When holes in enargite-type Cu$_{3}$PS$_{4}$ is calculated with HSE06 with spin–orbit coupling, the Seebeck coefficient at 900 K and a carrier concentration of 1e+18 cm⁻³ is 730 uV/K, the Seebeck coefficient at 900 K and a carrier concentration of 1e+19 cm⁻³ is 532 uV/K, the Seebeck coefficient at 900 K and a carrier concentration of 1e+20 cm⁻³ is 338 uV/K and the Seebeck coefficient at 900 K and a carrier concentration of 1e+21 cm⁻³ is 166 uV/K. When n-type carriers in r-BN is calculated with r²SCAN with spin–orbit coupling, the Seebeck coefficient at 900 K and a carrier concentration of 1e+18 cm⁻³ is -706 uV/K, the Seebeck coefficient at 900 K and a carrier concentration of 1e+19 cm⁻³ is -508 uV/K, the Seebeck coefficient at 900 K and a carrier concentration of 1e+20 cm⁻³ is -312 uV/K and the Seebeck coefficient at 900 K and a carrier concentration of 1e+21 cm⁻³ is -139 uV/K. We ran HSE06 with spin–orbit coupling on electrons in β-SeO2 (Pmc21) and found that its Seebeck coefficient at 900 K and a carrier concentration of 1e+18 cm⁻³ is -772 uV/K, its Seebeck coefficient at 900 K and a carrier concentration of 1e+19 cm⁻³ is -574 uV/K, its Seebeck coefficient at 900 K and a carrier concentration of 1e+20 cm⁻³ is -376 uV/K and its Seebeck coefficient at 900 K and a carrier concentration of 1e+21 cm⁻³ is -190 uV/K. When holes in Sb2AsSe2 (C2/m) is calculated with r²SCAN with spin–orbit coupling (remark: The undoped crystal's own electrons and holes change the coefficient by 10 μV/K or more up to 10¹⁹ per cm³ at 300 K, up to 10¹⁹ at 600 K and up to 10²⁰ at 900 K, and the second set's often at heavier doping and lower temperature too. Those values, of which some even have their sign reversed, hang on the gap, and on giving electrons and holes the same relaxation time. r2SCAN usually makes a gap too narrow. HSE06 gives these bands a gap of 0.29 eV), the Seebeck coefficient at 900 K and a carrier concentration of 1e+18 cm⁻³ is -75 uV/K, the Seebeck coefficient at 900 K and a carrier concentration of 1e+19 cm⁻³ is -33 uV/K, the Seebeck coefficient at 900 K and a carrier concentration of 1e+20 cm⁻³ is 163 uV/K and the Seebeck coefficient at 900 K and a carrier concentration of 1e+21 cm⁻³ is 88 uV/K. When n-type carriers in tetragonal Ba4 Hf1 O12 Ti3 (I4mm) is calculated with HSE06 with spin–orbit coupling, the Seebeck coefficient at 900 K and a carrier concentration of 1e+18 cm⁻³ is -694 uV/K, the Seebeck coefficient at 900 K and a carrier concentration of 1e+19 cm⁻³ is -496 uV/K, the Seebeck coefficient at 900 K and a carrier concentration of 1e+20 cm⁻³ is -305 uV/K and the Seebeck coefficient at 900 K and a carrier concentration of 1e+21 cm⁻³ is -151 uV/K. When holes in tetragonal Al1 Ga1 Sb2 (P$\bar{4}$m2) is calculated with r²SCAN with spin–orbit coupling (remark: The undoped crystal's own electrons and holes change the coefficient by 10 μV/K or more up to 10¹⁸ per cm³ at 600 K and up to 10¹⁹ at 900 K, and the second set's often at heavier doping and lower temperature too. Those values hang on the gap, and on giving electrons and holes the same relaxation time. r2SCAN usually makes a gap too narrow. HSE06 gives these bands a gap of 0.86 eV), the Seebeck coefficient at 900 K and a carrier concentration of 1e+18 cm⁻³ is 66 uV/K, the Seebeck coefficient at 900 K and a carrier concentration of 1e+19 cm⁻³ is 359 uV/K, the Seebeck coefficient at 900 K and a carrier concentration of 1e+20 cm⁻³ is 198 uV/K and the Seebeck coefficient at 900 K and a carrier concentration of 1e+21 cm⁻³ is 82 uV/K. We ran r²SCAN with spin–orbit coupling on electrons in NaMgF3 (Cmcm) and found that its Seebeck coefficient at 900 K and a carrier concentration of 1e+18 cm⁻³ is -558 uV/K, its Seebeck coefficient at 900 K and a carrier concentration of 1e+19 cm⁻³ is -361 uV/K and its Seebeck coefficient at 900 K and a carrier concentration of 1e+20 cm⁻³ is -175 uV/K. When n-type carriers in orthorhombic Cd1 N2 Si1 (Pna2$_{1}$) is calculated with HSE06 with spin–orbit coupling, the Seebeck coefficient at 900 K and a carrier concentration of 1e+18 cm⁻³ is -501 uV/K, the Seebeck coefficient at 900 K and a carrier concentration of 1e+19 cm⁻³ is -306 uV/K and the Seebeck coefficient at 900 K and a carrier concentration of 1e+20 cm⁻³ is -132 uV/K. We ran HSE06 with spin–orbit coupling on n-type carriers in monoclinic Cl2 Hg1 O2 Pb2 (C2/m) and found that its Seebeck coefficient at 900 K and a carrier concentration of 1e+18 cm⁻³ is -625 uV/K, its Seebeck coefficient at 900 K and a carrier concentration of 1e+19 cm⁻³ is -428 uV/K, its Seebeck coefficient at 900 K and a carrier concentration of 1e+20 cm⁻³ is -247 uV/K and its Seebeck coefficient at 900 K and a carrier concentration of 1e+21 cm⁻³ is -109 uV/K. When n-type carriers in hexagonal Ge1 Nb3 S6 (P6$_{3}$/mcm) is calculated with r²SCAN with spin–orbit coupling (remark: The undoped crystal's own electrons and holes change the coefficient by 10 μV/K or more up to 10²¹ per cm³ at 300 K, up to 10²¹ at 600 K and up to 10²¹ at 900 K, and the second set's often at heavier doping and lower temperature too. Those values, of which some even have their sign reversed, hang on the overlap, and on giving electrons and holes the same relaxation time. r2SCAN can close a real gap. HSE06 gives these bands no gap), the Seebeck coefficient at 900 K and a carrier concentration of 1e+18 cm⁻³ is 38 uV/K, the Seebeck coefficient at 900 K and a carrier concentration of 1e+19 cm⁻³ is 38 uV/K, the Seebeck coefficient at 900 K and a carrier concentration of 1e+20 cm⁻³ is 38 uV/K and the Seebeck coefficient at 900 K and a carrier concentration of 1e+21 cm⁻³ is 44 uV/K. We ran HSE06 with spin–orbit coupling on holes in Ag2GeS3 (Imm2) and found that its Seebeck coefficient at 900 K and a carrier concentration of 1e+18 cm⁻³ is 223 uV/K, its Seebeck coefficient at 900 K and a carrier concentration of 1e+19 cm⁻³ is 470 uV/K, its Seebeck coefficient at 900 K and a carrier concentration of 1e+20 cm⁻³ is 281 uV/K and its Seebeck coefficient at 900 K and a carrier concentration of 1e+21 cm⁻³ is 94 uV/K. When n-type carriers in trigonal Hg1 Mg1 S2 (P3m1) is calculated with HSE06 with spin–orbit coupling, the Seebeck coefficient at 900 K and a carrier concentration of 1e+18 cm⁻³ is -415 uV/K, the Seebeck coefficient at 900 K and a carrier concentration of 1e+19 cm⁻³ is -225 uV/K and the Seebeck coefficient at 900 K and a carrier concentration of 1e+20 cm⁻³ is -81 uV/K. When holes in monoclinic K1 Na3 O5 W1 (C2/m) is calculated with HSE06 with spin–orbit coupling (remark: The holes are so heavy that they may hop rather than move in bands, which the calculation assumes), the Seebeck coefficient at 900 K and a carrier concentration of 1e+18 cm⁻³ is 848 uV/K, the Seebeck coefficient at 900 K and a carrier concentration of 1e+19 cm⁻³ is 649 uV/K, the Seebeck coefficient at 900 K and a carrier concentration of 1e+20 cm⁻³ is 451 uV/K and the Seebeck coefficient at 900 K and a carrier concentration of 1e+21 cm⁻³ is 253 uV/K. When holes in CuAl2AsSe2 (I-4m2) is calculated with HSE06 with spin–orbit coupling, the Seebeck coefficient at 900 K and a carrier concentration of 1e+18 cm⁻³ is 718 uV/K, the Seebeck coefficient at 900 K and a carrier concentration of 1e+19 cm⁻³ is 520 uV/K, the Seebeck coefficient at 900 K and a carrier concentration of 1e+20 cm⁻³ is 327 uV/K and the Seebeck coefficient at 900 K and a carrier concentration of 1e+21 cm⁻³ is 159 uV/K. We ran HSE06 with spin–orbit coupling on holes in triclinic C$_{12}$H$_{12}$CdCl$_{2}$N$_{2}$O$_{2}$ (P$\bar{1}$) and found that its Seebeck coefficient at 900 K and a carrier concentration of 1e+18 cm⁻³ is 755 uV/K, its Seebeck coefficient at 900 K and a carrier concentration of 1e+19 cm⁻³ is 557 uV/K, its Seebeck coefficient at 900 K and a carrier concentration of 1e+20 cm⁻³ is 358 uV/K and its Seebeck coefficient at 900 K and a carrier concentration of 1e+21 cm⁻³ is 159 uV/K. When n-type carriers in rhombohedral LaOF (R$\bar{3}$m) is calculated with r²SCAN with spin–orbit coupling, the Seebeck coefficient at 900 K and a carrier concentration of 1e+18 cm⁻³ is -768 uV/K, the Seebeck coefficient at 900 K and a carrier concentration of 1e+19 cm⁻³ is -570 uV/K, the Seebeck coefficient at 900 K and a carrier concentration of 1e+20 cm⁻³ is -371 uV/K and the Seebeck coefficient at 900 K and a carrier concentration of 1e+21 cm⁻³ is -174 uV/K.